First-principles data

Nb4TaVC2N4 [Cm, monoclinic] by WC => electronic DOS in a window of about ±0.4 eV centered on the Fermi energy 0.481 states/eV per atom
ordered Hf0.5Zr1.5CN [C2, monoclinic] by WC => electronic DOS in a window of about ±0.4 eV centered on the Fermi energy 0.242 states/eV per atom